First-principles data

Within r2SCAN with HSE06 band edges, a Mo atom occupying an In lattice site (Mo(In)) in InAl₃P₄ in P-43m, cubic (an ordered alloy, in the growth that favours it most, with chemical potentials relative to the elements of -0.66 eV for Mo and 0 eV for In) (remark: not checked against measurements) is found to have a midgap formation energy of 2.71 eV.